DFT (LDA) run on AuNiSn (0 0 1) surface [I4/mmm], 18.8 Å slab (remark: doubtful: it includes the strain energy of another functional's geometry) finished: surface energy = 1.01 J/m²
DFT (PBE) run on Fe2CoNi [P4/mmm], (110) surface, 4.1 Å film finished: surface energy = 1.91 J/m²